- monoclinic ordered Sn0.25Ge0.75Te [Cm]: HSE06@PBE theoretical smallest direct gap 0.383 eV
- CdI2-type magnesium diiodide, under biaxial strain of -1% in the (0001) plane: DFT-PBE theoretical smallest direct gap 3.839 eV